Computed values

Task: estimate the DFT-PBEsol result for a neutral vacant C site (Va_C) in C1 Ge2 Si1 in P3m1 (36 atoms per supercell).
Answer: average DOS within approximately ±0.4 eV of the Fermi level 0.163 states/eV per atom